Computed values

At the LDA level, SiC₃ (Cc, #9) shows an enthalpy of mixing ΔH_mix with respect to pure Ia3̄ silicon and Ia3̄ carbon of 77.93 meV per atom.